| Compound | Case | Method | Remark | Ru-N bond length in the transition state (breaking bond) [angstrom] | N-H separation at the saddle point for the nascent bond [angstrom] | TS imaginary mode frequency with a frozen slab (absolute value) [1/cm] | q_ads(TS), net Bader charge [e] | Zero-point vibrational energy correction to the forward reaction barrier [eV] |
|---|---|---|---|---|---|---|---|---|
| the reaction Ru(Me-amd)* + H* → Ru* + HMe-amd* on Ru(10-11) | HMe-amd: N,N'-dimethylacetamidine, Me-amd: N,N'-dimethylacetamidinate | rev-vdW-DF2 | the saddle is only one stage's, and another may be higher; DFT didn't follow the whole path | 2.08 | 1.36 | 1215 | -0.38 | -0.02 |